{"formula": "Pca2₁ HfO2 with 9.38% Zn on cation sites, compensated by vacancies on 4.69% of O sites", "case": "relaxed lattice parameters and positions (zero stress), one Hf29Zn3O61 SQS, no configurational averaging", "xc": "HSE06", "mean static permittivity (at fixed strain)": 21.9, "static permittivity along the long axis a (at fixed strain)": 19.0, "static permittivity along b (at fixed strain)": 23.0, "static permittivity along the polar axis c (at fixed strain)": 23.8}
{"formula": "NH2-terminated α-cristobalite SiO2(101) surface (4.9 groups per nm²)", "case": "reaction N-H* + HfCl4 → N-HfCl3* + HCl (first ligand exchange), 1.63 nm² simulation cell", "xc": "rev-vdW-DF2//r2SCAN+rVV10", "remark": "r2SCAN+rVV10 missed its lab check on barriers; the surface is metastable, as it has a lower form", "activation barrier (from the adsorbed state) [eV]": 1.14, "transition-state energy (relative to the separated reactants) [eV]": -0.29, "reverse barrier (from the adsorbed products) [eV]": 0.07, "overall barrier (largest rise from any state to a later one, desorption included) [eV]": 1.35}
{"formula": "hydroxylated (-111) surface of monoclinic HfO2 with 2.3 terminal and 2.3 bridging OH groups per nm²", "case": "intact adsorbed NMe3, at a coverage of 0.76/nm²", "xc": "r2SCAN on r2SCAN+rVV10 geometries", "shift of the vacuum level by the adsorbate (relative to the adsorbate-free surface) [eV]": -0.59}
{"formula": "gas-phase dissociation Fe(dmbd)(CO)2⁺ → Fe(CO)2 + dmbd⁺", "case": "dmbd: 2,3-dimethylbutadiene", "xc": "ωB97M-V//ωB97X-D3(BJ)", "remark": "not checked against measurements; a ground state's spin is unsure", "dissociation energy at 0 K [eV]": 3.89}
{"formula": "one Y atom on a defect-free, freestanding hexagonal SiO2 bilayer", "xc": "RPBE on r2SCAN+rVV10 geometries", "remark": "not checked against measurements; the path didn't fully converge", "barrier to pass through the sheet from its deepest site [eV]": 2.55}
{"formula": "clean hexagonal La2O3(0001)", "case": "surface O atom (bonded to 4 La; 1.1 Å below the adsorbate-free surface's top heavy atom) beside reacted acetic acid (split into C2H3O2 (on La) and H (on O)), at a coverage of 0.83/nm²", "xc": "r2SCAN+rVV10", "remark": "other products may be lower", "shortest bond length O-La [Å]": 2.33, "longest bond length O-La [Å]": 2.45}
{"formula": "COOH on the (110) surface of tungsten", "xc": "optB88-vdW//rev-vdW-DF2", "remark": "the same calculation in rev-vdW-DF2 missed its lab check", "formation energy (against H2O(g), CH4(g) and H2(g)) [eV]": 0.44}
{"formula": "aluminum nitride (AlN)", "case": "diffusion of nitrogen-site carbon via nitrogen vacancies, path: the lowest for long-range travel within one plane, charge +2", "xc": "HSE06", "remark": "a rival form or path lies close; not checked against measurements", "lowest principal value of the saddle's elastic dipole less the ground state's orientation average (positive if it expands the crystal) [eV]": -8.4, "middle principal value of the saddle's elastic dipole less the ground state's orientation average (positive if it expands the crystal) [eV]": 0.4, "highest principal value of the saddle's elastic dipole less the ground state's orientation average (positive if it expands the crystal) [eV]": 13.9}
{"formula": "H-terminated Si(110) (apart from the reaction site)", "case": "band of the Si-Si stretch of SiH3 bonded to Si (mixed with the Ge-Si stretch of SiH2 bonded to Ge and Si; one mode per cell) at the reacting site after the step Si2H6(g) → Si2H5* + H* (at two bonded surface atoms (bare Ge and bare Ge)), slab model with a cell area of 1.3 nm²", "xc": "PBEsol", "remark": "not checked against measurements; the product may have lower forms", "infrared intensity (per cell, field normal to the surface) [km/mol]": 2.2}
{"formula": "the reaction HfCl3* → HfCl2* + Cl* on Hf/N-terminated HfN(100)", "xc": "optB88-vdW//rev-vdW-DF2", "remark": "the same calculation in rev-vdW-DF2 missed its lab check; the program warned about an electronic state", "activation barrier from the adsorbed reactant [eV]": 0.33}
{"formula": "(21-31)-twin boundary in WC-prototype TaN", "xc": "r2SCAN", "radius of the largest interstitial hole, to the nearest nucleus [Å]": 2.03}
{"formula": "magnesium oxide (MgO)", "case": "(V_Mg + N_O) complex, charge -2, spin 1/2, about C4v symmetry, nucleus: O with 6 Mg at 2.07 to 2.13 Å, 3.01 Å from the atom with the most spin, mean of 4 alike", "xc": "r2SCAN on HSE06 geometries", "remark": "in a test radical the isotropic part was over 25% off the all-electron value", "isotropic ¹⁷O hyperfine coupling a [MHz]": 2.15, "axial ¹⁷O hyperfine coupling b (A∥ = a + 2b) [MHz]": -0.14}
{"formula": "Ta_3/ML-MoS2 (ML = monolayer)", "case": "minimum-energy configuration found, non-reacted with the surface", "xc": "rev-vdW-DF2", "remark": "the same calculation in r2SCAN+rVV10 missed its lab check; a much lower form may have been missed; rests on an intact structure that is metastable against reacting with the surface", "energy to detach one atom as an isolated adatom [eV]": 4.41}
{"formula": "NbAl3", "sg": "I4/mmm", "case": "(102) surface, axes: 3.8 × 3.8 × 8.6 Å", "xc": "rev-vdW-DF2", "remark": "not checked against measurements", "work function [eV]": 4.3}
{"formula": "interstitial O at the coincidence interface of Pnma NiSi(010) with two sheets of graphene", "case": "one solute atom per 1.13 nm², matched at 4:21 surface cells, rotated by 12.6°, graphene strained by 2.4% and 1%", "xc": "rev-vdW-DF2", "remark": "the same calculation in r2SCAN missed its lab check; an idealized interface, with no sites tried inside the graphene", "Rice-Wang change in the work of separation per solute atom (negative if embrittling) (solute on the NiSi fracture surface) [eV]": -0.18}
{"formula": "ruthenium (Ru)", "sg": "P63/mmc, no. 194", "case": "freestanding (10-10) thin film (t = 0.7 nm), slab of 6 atomic layers cleaved to leave Ru 0.78 Å above the underlying plane on each face", "xc": "PBEsol + non-self-consistent spin-orbit coupling on rescaled r2SCAN geometries", "remark": "functionals differ widely on its moments", "density of states at the Fermi level [states/(eV atom)]": 1.63}
{"formula": "plasma-free, thermal ALD of MnP-type RhSi on its own Si-terminated (011) face (indexed with b < a < c), dosing RhF6 before SiH3CH3", "case": "doses: 10 Pa for 2 s then 100 Pa for 10 s, with 5 s purges", "xc": "a mean-field microkinetic model on RPBE//rev-vdW-DF2 (worse than guessing on published processes)", "remark": "this model missed its lab check; some by-products' volatility is assumed; saturation is unsure, as dense layers rebuild the surface; self-limited growth, off the film's composition", "net Rh growth per cycle (100 °C) [atoms/nm²]": 3.0, "net Si growth per cycle (100 °C) [atoms/nm²]": 0.27}
{"formula": "gas-phase reaction SiMe3(NC4H8) → SiMe2(NC4H8) + Me", "case": "NC4H8: pyrrolidino", "xc": "PBE0-D3(BJ)", "bond dissociation enthalpy at 298 K [kJ/mol]": 364.4, "reaction entropy at 298 K and 1 bar [J/(mol K)]": 164}
{"formula": "an extra Na atom in amorphous Na2Si2O5", "case": "charge +1, mean over cells", "xc": "r2SCAN", "remark": "not checked against measurements; a learned potential made the glass", "barrier to migrate 10 Å from its lowest site [eV]": 0.91}
{"formula": "gallium arsenide (GaAs)", "case": "Mo_i", "xc": "HSE06", "remark": "a lower state may be missing; this method missed its lab check on levels", "emission width at 300 K (hole capture at charge 0) [eV]": 0.23}
{"formula": "the reaction SiCl* + H* → HCl* + Si* on Mo(321)", "xc": "rev-vdW-DF2", "remark": "this method missed its lab check; the barrier may be far too high, as the path may not begin at the reactant's lowest pose; probably too high; only an estimate, as no saddle converged", "activation barrier from the separately adsorbed reactants [eV]": 1.64}
{"formula": "adsorbate-free β-Si3N4(0001)", "case": "surface N atom (bonded to 2 Si, and to C of the adsorbate; 0.3 Å below the adsorbate-free surface's top heavy atom) beside intact adsorbed acetic acid, at a coverage of 0.67/nm²", "xc": "r2SCAN on r2SCAN+rVV10 geometries", "remark": "the surface is metastable, as it has a lower form; at best metastable, as a reacted form is lower", "Bader charge of N (ground state) [e]": -1.91, "Bader charge of N (with the core hole, counting its charge) [e]": -1.52}
{"formula": "reactant complex of the gas-phase oxidative addition WCp2 + SiH2Cl2 → WH(SiHCl2)Cp2", "case": "on the triplet surface", "xc": "ωB97X-D3(BJ)", "entropy at 298 K and 1 bar relative to the separated reactants [J/(mol K)]": -141.7, "total Hirshfeld charge on the first reactant's atoms [e]": -0.02, "net spin population on the first reactant's atoms": 1.98}
{"formula": "the aqueous cleavage of the Si-N bond of Si(CH3)3-NHSiH3 (a cluster model of SiCN) by water", "case": "3 further explicit waters, in pure water, direct path with no adduct", "xc": "ωB97M-V/SMD//B3LYP-D4", "remark": "this method missed its lab check; ωB97M-V's Si-N barriers are far below those from measured etch rates", "Gibbs energy barrier at 25 °C (largest rise from the reactants or any minimum reached first) [kJ/mol]": 120.8, "log10 of the Eyring rate per bond in s⁻¹ (25 °C, in pure water)": -8.4}